DFT results

gas-phase dissociative ionization e⁻ + InMe3(C2H4) → InMe2(C2H4)⁺ + CH3 + 2 e⁻ by B2GP-PLYP-D3(BJ)//ωB97X-D3(BJ) (remark: not checked against measurements) => thermochemical threshold at 0 K 8.05 eV
the gas-phase ion-pair formation e⁻ + W(C2H4)(CO)5 → W(CO)5⁻ + C2H4⁺ + e⁻ by PBE0-D3(BJ)//ωB97X-D3(BJ) (remark: not checked against measurements) => thermochemical threshold at 0 K 9.42 eV
electron-induced dipolar dissociation of gaseous BClI₂ into Cl⁻ and BI₂⁺ by B2GP-PLYP-D3(BJ)//ωB97X-D3(BJ) (remark: not checked against measurements) => thermochemical threshold at 0 K 8.10 eV
H-loss channel forming SiH₃⁻ in DEA to gaseous SiH₄ by r²SCAN-D4//ωB97X-D3(BJ) (remark: not checked against measurements) => thermochemical threshold at 0 K 2.44 eV